First-principles data

Formula  Space group  Method  Formation energy per atom [eV atom⁻¹]
Ga11Si36C36SbN12  Cm  r2SCAN  -0.3
Hf2Y2N3  R-3m  r2SCAN+rVV10  -1.7
Hf6ZnN3  P21/m  r2SCAN+rVV10  -1.3
Sc2SiTe  I41/amd  r2SCAN  -1.0
TiZr2C3  P-3m1  PBEsol  -0.9
Mg3Ru2O7  Cmc21  r2SCAN  -2.0
InTi2N MAX phase  -  PBEsol  -1.2
AuNiZr  Pnma  r2SCAN  -0.5